Computed values

rev-vdW-DF2 run on Sn₂SSe (Amm2) finished: a-axis lattice constant = 4.195 Å, lattice constant b = 4.188 Å, cell length c = 11.63 Å, D_calc = 5.663 g/cm3, mean NN distance = 2.670 Å, average interlayer distance d = 5.816 Å
PBE run on RbLaRu₂O₆ (P4/mmm), neutral O vacancy defect (site 3 of 3), 30-atom supercell finished: density of states N(E) averaged over approximately E_F ± 0.4 eV = 0.633 states/eV per atom, spin polarization P close to the Fermi level = -11.22 %
PBE run on Mg₂ZnO₃ (C2/c), Li substitutional on Zn, 1 of 6 replaced finished: a-axis lattice constant = 5.250 Å, lattice constant b = 9.005 Å, cell length c = 5.252 Å, average distance from the dopant site to its 6 nearest neighbors = 2.187 Å, relative change in mean atomic volume = -0.942 %
r2SCAN run on Hf₂CSi (Imm2), B substitutional on C, 1 of 8 replaced finished: substitution energy E_sub = -0.49 eV